TaOI2 (C2/m), O vacancy by r²SCAN+rVV10 with HSE06 band edges → double donor level (+2/+1) above E_v 0.81 eV, double donor level (+2/+1) below E_c 0.86 eV
ordered Fe3Sn0.5Si0.5 (101) surface (P4/mmm, No. 123), outermost layer Fe, subsurface 2 Fe and, on the other side, outermost layer Fe, subsurface SnSi by r2SCAN → mean surface excess energy per unit area 1.86 J/m², azimuthally averaged mean surface stress (tensile > 0) 1.2 N/m
Ruddlesden-Popper bilayer calcium ruthenate (100) surface, outermost layer O, subsurface Ca by r2SCAN → outward shift δz of outer O atoms with respect to mid-slab -0.01 Å
BaZr0.75Nb0.25O3 (Pm-3m), random alloy by r2SCAN → enthalpy of mixing 11.6 meV atom⁻¹, regular-solution coefficient of the mixing energy 0.309 eV per shared site, total spin moment per atom 0.03 μ_B/atom, calculated density 6.30 g cm⁻³, excess volume over the linear Vegard interpolation between end members 0.1 %